Compound, Symmetry, Theory, ΔH_f [eV atom⁻¹]
CuIn(CO3)2, R-3, hybrid DFT (HSE06), -1.30
tetragonal Ti2Ru2PtTe, I4/mmm, DFT (r2SCAN), -0.57
Y2RuIr, P4/mmm, DFT (r2SCAN), -0.59
orthorhombic AlOBr, Pca21, HSE06+D3, -2.29